Simulation summary

With rev-vdW-DF2, we obtain for the band of the N-C stretch of CH2 bonded to C and N (mixed with the N-C stretch of CH3 bonded to N; skeletal bend at Hf bonded to three N and O; one mode per cell) at the reacting site before the step O-H* + O-Hf(NEtMe)3* → (O)2Hf(NEtMe)2* + HNEtMe (earlier: Hf(NEtMe)4 binds at O-H and loses NEtMe as HNEtMe) on amorphous SiO2 with 4.1 OH per nm² (1.5 nm² cell) (remark: one small patch, and a learned potential made the glass) a mean length of the stretching bonds of 1.464 Å.